Ti2Co [I4/mmm] by r2SCAN (remark: without LO-TO splitting) => highest phonon wavenumber at q = 0 (without LO–TO splitting) 342 cm^-1
CrTe2 [P6_3/mmc] by LDA (remark: not the ground state; doubtful; without LO-TO splitting) => highest phonon wavenumber at q = 0 (without LO–TO splitting) 341 cm^-1
Cs2KRbAu2P2 [Pm], 4 GPa by r2SCAN (remark: without LO-TO splitting) => highest phonon wavenumber at q = 0 (without LO–TO splitting) 337 cm^-1
BeHg4Se5 [I-4], (001) biaxial strain, ε = -1% by vdW-DF2 (remark: without LO-TO splitting) => highest phonon wavenumber at q = 0 (without LO–TO splitting) 373 cm^-1